{"formula": "a-InGaZnO4 obtained at a quenching rate of 270 K ps⁻¹", "case": "O atom (bonded to 1 In, 1 Ga and 2 Zn at 1.88 to 2.18 Å), defect-free, melt-quenched sample 3", "xc": "r2SCAN with semicore states", "remark": "such values missed their lab check; a learned potential made the glass", "quadrupole coupling C_Q of ¹⁷O [MHz]": 2.33}